SrMn2Sn2 in I4/mmm
functional: HSE06
density of states within about 0.2 eV of the Fermi level: 0.165 states/eV per atom
largest spin moment on one atom: 4.490 μB